crystal, space group, system, functional, result
α-Ga4GeO8, -, "Ga-site Mo (4-fold site), 12.5% Mo", r2SCAN meta-GGA, lattice parameter a 11.63 Å; unit cell dimension b 2.987 Å; length of lattice vector c 9.676 Å; per-atom volume change ΔV/V0 -0.667 %
TiMo3S2Te6, Pm, "V substituting for Mo (next to 2 S and 4 Te), 1 in 6", rVV10, lattice parameter a 6.165 Å; unit cell dimension b 3.536 Å; length of lattice vector c 13.84 Å; mean dopant-site bond length (CN = 6) 2.633 Å; per-atom volume change ΔV/V0 -0.070 %